Simulation summary

We ran RPBE on r2SCAN+rVV10 geometries on a shorted capacitor of polar (Pca21) Hf0.5Zr0.5O2 (001) between Ti-ended TiN(111) electrodes (8 cation planes thick, ordered alloy, rock-salt TiN strained to fit the film, abrupt single-domain model, polarization counted from cubic fluorite, with 1/2 O removed for each outermost cation at its top interface, polarized toward the top interface) (remark: the same calculation in HSE06 missed its lab check; the film became distorted at an interface) and found that its electron barrier height for polarization directed away from the interface is 0.87 eV and its electron SBH at the interface on the head side of the polarization vector is 0.37 eV.

When FE KNbO3 (tetragonal, P4mm, (001) orientation) contacted on both sides by VN(001) electrodes shorted together (17 cation planes thick, ending in KO, rock-salt VN strained to fit the film, started as one domain, polarity named as it started) is calculated with PBEsol with a finer k-mesh on r2SCAN+rVV10 geometries (remark: the same calculation in HSE06 missed its lab check; the film split into two opposed domains, so its polarization and field are only means; carriers spilled into the film in r2SCAN+rVV10, so barriers and fields reflect a pinned band edge, not the interface; rough, as the potential in the film isn't linear), the electron barrier height for polarization directed away from the interface is -0.49 eV, the electron SBH at the interface on the head side of the polarization vector is -0.54 eV, the hole Schottky barrier height with polarization pointing away from the interface is 2.00 eV and the EF − EV at the interface that the polarisation points towards is 2.04 eV.

When a metal–ferroelectric–metal stack (P4mm KNbO3 (001) film, IrAl (001) electrodes with Ir termination, short-circuited) (16 cation planes, NbO2/KO terminated (bottom/top), CsCl-type IrAl electrodes strained to the film, abrupt monodomain model, P pointing toward the top interface) is calculated with spin-polarized r2SCAN+rVV10 on geometries relaxed without spin (remark: the same calculation in HSE06 missed its lab check; the electrode is strained by up to 6.1%; sensitive to the k-mesh; carriers spilled into the film in r2SCAN+rVV10, so barriers and fields reflect a pinned band edge, not the interface), the electron barrier height for polarization directed away from the interface is 0.14 eV, the electron SBH at the interface on the head side of the polarization vector is -0.33 eV, the hole Schottky barrier height with polarization pointing away from the interface is 1.83 eV and the EF − EV at the interface that the polarisation points towards is 2.31 eV.

We ran PBEsol with a finer k-mesh on r2SCAN+rVV10 geometries on (0001)-oriented wurtzite Al0.67Sc0.33N between shorted (110)-oriented molybdenum electrodes (8 cation planes thick, ordered alloy with zigzag chains of the rarer cation, bcc Mo strained to fit the film, single domain, with Ti in place of the metal of the electrode's first plane at its top interface, polarized toward the top interface) (remark: the same calculation in HSE06 missed its lab check; an interface reacted) and found that its electron barrier height for polarization directed away from the interface is 0.83 eV, its electron SBH at the interface on the head side of the polarization vector is 0.65 eV, its hole Schottky barrier height with polarization pointing away from the interface is 1.98 eV and its EF − EV at the interface that the polarisation points towards is 2.16 eV.

When a shorted capacitor of polar (Pca21) HfO2 (001) between Ti-ended TiN(111) electrodes (8 cation planes thick, rock-salt TiN strained to fit the film, abrupt single-domain model, polarization counted from cubic fluorite, with 1/2 O added and 1/2 H added for each outermost cation at its top interface, polarized toward the top interface) is calculated with TASK on r2SCAN+rVV10 geometries (remark: the same calculation in HSE06 missed its lab check), the electron barrier height for polarization directed away from the interface is 1.49 eV, the electron SBH at the interface on the head side of the polarization vector is 1.46 eV, the hole Schottky barrier height with polarization pointing away from the interface is 4.36 eV and the EF − EV at the interface that the polarisation points towards is 4.39 eV.

We ran LDA on r2SCAN+rVV10 geometries on a wurtzite-phase GaN(0001) capacitor with IrO2-terminated SrIrO3(001) top and bottom electrodes shorted together (d = 8 cation planes, cubic perovskite SrIrO3 strained onto the film lattice, single-domain state) (remark: the same calculation in HSE06 missed its lab check; an electrode reconstructed; an interface reacted; sensitive to spin; in GaN, electron barriers came out too high and hole barriers too low) and found that its electron barrier height for polarization directed away from the interface is 1.01 eV, its electron SBH at the interface on the head side of the polarization vector is 0.83 eV, its hole Schottky barrier height with polarization pointing away from the interface is 0.96 eV and its EF − EV at the interface that the polarisation points towards is 1.14 eV.

When a shorted capacitor of polar (Pca21) Hf0.5Zr0.5O2 (111) between Ir(111) electrodes (6 cation planes thick, ordered alloy, fcc Ir strained to fit the film, abrupt single-domain model, polarization counted from cubic fluorite, with 1 O removed for each outermost cation at its top interface, polarized toward the top interface) is calculated with HSE06 band edges on the r2SCAN+rVV10 line-up (remark: this method missed its lab check), the electron barrier height for polarization directed away from the interface is 2.41 eV, the electron SBH at the interface on the head side of the polarization vector is 1.75 eV, the hole Schottky barrier height with polarization pointing away from the interface is 3.30 eV and the EF − EV at the interface that the polarisation points towards is 3.95 eV.